DFT results

| Compound | System | Method | Transition-state interatomic distance of the Si–Ge bond made in the reaction [angstrom] | Transition-state interatomic distance of the H–Ge bond made in the reaction [angstrom] | R(Si-H) in the transition-state geometry, bond broken [angstrom] | Lower bound on the imaginary frequency of the transition state [cm^-1] |
|---|---|---|---|---|---|---|
| clean 2×1 Si(001) with all top-layer sites occupied by germanium | reaction SiH4(g) → SiH3* + H* (dissociative adsorption) at the two atoms of one dimer (bare Ge and bare Ge), surface supercell of 2.36 nm² | r²SCAN+rVV10 | 2.72 | 1.67 | 1.78 | 264 |